DFT results

formula	system	method	remark	mole fraction (at the temperature where the vapor pressure is 1 Torr)
gaseous PtCCl2O in the saturated vapor over solid Pt2(CO)2Cl4	molecular crystal, space group P42/m, 2 formula units per primitive cell	r2SCAN+rVV10//rev-vdW-DF2	the same calculation in rev-vdW-DF2 missed its lab check on differences between like compounds; melting and decomposition are ignored	2.3e-14
gaseous GaC7H10N in the saturated vapor over solid Ga2(C5H4N)2(Me)4 (C5H4N has SMILES [c-]1ccccn1)	molecular crystal, SG C2/c, 4 f.u./primitive cell, disordered structure treated as ordered	PBE0-D4//rev-vdW-DF2	the same calculation in rev-vdW-DF2 missed its lab check on differences between like compounds; melting and decomposition are ignored; this method overstates metal-organics' vapor pressures, on average over tenfold	7.1e-06
gaseous K4(OSiMe3)4 in the saturated vapor over solid K4(OSiMe3)4	molecular crystal in the F-43c structure, primitive cell of 2 formula units	rev-vdW-DF2	this method missed its lab check on differences between like compounds; melting and decomposition are ignored; this method overstates metal-organics' vapor pressures, on average over tenfold; this functional's sublimation energies depend on the pseudopotentials	1
gaseous Zn2(C17H32N3)2(Et)2 in the saturated vapor over solid Zn2(C17H32N3)2(Et)2 (C17H32N3 has SMILES CCN(CC)C(=NC1CCCCC1)[N-]C1CCCCC1)	molecular crystal, space group P-1	r2SCAN-D4//rev-vdW-DF2	the same calculation in rev-vdW-DF2 missed its lab check on differences between like compounds; melting and decomposition are ignored; this method overstates metal-organics' vapor pressures, on average over tenfold; a very soft mode may overstate the entropy and pressure	0.022
gaseous Cd2(C7H14NS2)4 in the saturated vapor over solid Cd2(C7H14NS2)4 (C7H14NS2 has SMILES CC(C)N(C(=S)[S-])C(C)C)	molecular crystal, space group P21/c, 2 formula units per primitive cell	PBE0-D4//rev-vdW-DF2	the same calculation in rev-vdW-DF2 missed its lab check on differences between like compounds; melting and decomposition are ignored; this method overstates metal-organics' vapor pressures, on average over tenfold	7.9e-05
gaseous Ti2(C8H14NO2)2(OiPr)6 in the saturated vapor over solid Ti2(C8H14NO2)2(OiPr)6 (C8H14NO2 has SMILES COCCN=C(C)C=C(C)[O-])	hypothetical molecular crystal isostructural with the Zr analogue, space group P-1, 1 f.u. per primitive cell	rev-vdW-DF2	this method missed its lab check on differences between like compounds; melting and decomposition are ignored; this method overstates metal-organics' vapor pressures, on average over tenfold; a very soft mode may overstate the entropy and pressure; this functional's sublimation energies depend on the pseudopotentials	3.2e-10
gaseous GaC8ClH19N in the saturated vapor over solid Ga2(NEt2)2(tBu)2Cl2	molecular crystal, sp. gr. P-1, Z(primitive) = 1	r2SCAN+rVV10//rev-vdW-DF2	the same calculation in rev-vdW-DF2 missed its lab check on differences between like compounds; melting and decomposition are ignored; a very soft mode may overstate the entropy and pressure	0.0017
gaseous In2(C4H11OSi)2(CH2SiMe3)4 in the saturated vapor over solid In2(C4H11OSi)2(CH2SiMe3)4 (C4H11OSi has SMILES C[Si](C)(C)C[O-], CH2SiMe3 has SMILES C[Si](C)(C)[CH2-])	molecular solid, P-1, 2 f.u. per primitive cell, assumed isostructural with the gallium analogue	r2SCAN-D4//rev-vdW-DF2	the same calculation in rev-vdW-DF2 missed its lab check on differences between like compounds; melting and decomposition are ignored; this method overstates metal-organics' vapor pressures, on average over tenfold; a very soft mode may overstate the entropy and pressure	1
gaseous Ti2(iPr-amd)2Cl6 in the saturated vapor over solid Ti2(iPr-amd)2Cl6	molecular crystal in the P21/c structure, primitive cell of 2 formula units	r2SCAN-D4//rev-vdW-DF2	the same calculation in rev-vdW-DF2 missed its lab check on differences between like compounds; melting and decomposition are ignored; this method overstates metal-organics' vapor pressures, on average over tenfold	6.6e-09